DFT results

* WSnMgBaO₆ (space group R3m): HSE06 hybrid DFT calculated band gap 3.11 eV
* Mn₂MgSe₂S (space group P3m1), temperature: 300: r2SCAN meta-GGA four-phonon contribution to the total scattering rate of heat-carrying phonons at 300 K (BTE, r2SCAN) 20.8 %, thermal-conductivity-weighted median phonon mean free path at 300 K from r2SCAN BTE calculations 67.6 nm
* TiHfC₂ (space group R3̄m): the bands' velocities (r²SCAN, with PBEsol's spin-orbit correction) intraband plasma energy at the r2SCAN level 3.62 eV
* MgNbB4 (space group P6/mmm): r2SCAN meta-GGA minimum over directions of the r2SCAN phonon-limited resistivity ρ at 300 K 13.92 uOhm cm, resistivity anisotropy ρ_max/ρ_min (r2SCAN) 1.61, Ziman resistivity ρe-ph at T = 77 K (r²SCAN) 0.86 uOhm cm, phonon-limited (1/ρ)(dρ/dT) at T = 300 K from r2SCAN 0.512 % per K, r2SCAN Drude scattering time τ at 300 K 10.0 fs, intraband plasma energy at the r2SCAN level 5.54 eV
* (010) MnGe₃O₈ surface (space group Immm): r2SCAN meta-GGA ionisation energy 7.67 eV
* Mn3GeO8 (space group Cmmm): r²SCAN, from the elastic constants longitudinal sound velocity vl (polycrystalline average) 8.86 km s⁻¹, shear-wave speed in the polycrystal 4.90 km s⁻¹, ΘD (elastic) 759 K
* CdCsSb (space group P6₃/mmc): r²SCAN+rVV10 formation enthalpy -0.52 eV atom⁻¹
* InN (space group P4₂/mnm): r2SCAN meta-GGA formation enthalpy -0.05 eV atom⁻¹; vs measured: InN (P63mc): formation enthalpy = -0.0911 eV/atom (298 K)
* ScSiTe3 (space group R-3): HSE06 hybrid DFT calculated band gap 1.36 eV
* YSrLiH₄F₂ (space group I4mm): r²SCAN, averaged at 300 K, over all directions average hole effective mass 1.36 m_0
* V₂P₂O₇ (space group P2₁/c): r²SCAN+U bulk modulus B0 126 GPa
* LaWB4 (space group Pbam): HSE06 hybrid DFT calculated band gap 0.14 eV
* MoTa₂O₆ (space group P4₂/mnm): HSE06, on the structure from r²SCAN, of the electrons alone, at long wavelengths n_max − n_min 1.072, n 2.817
* HfZnCu₂Te₄ (space group P4̄2m): r²SCAN+rVV10 calculated direct band gap 1.73 eV
* RuW₄Ta (space group P4mm): revTPSS formation enthalpy -0.02 eV atom⁻¹
* Mg6TaO8 (space group Cmme), gap: G0W0, wavelength: 589, thickness: 500: r²SCAN with independent particles and G0W0's gap, at long wavelengths zero-frequency IPA refractive index n(0) 1.83, Δn(ω→0) in the IPA 0.214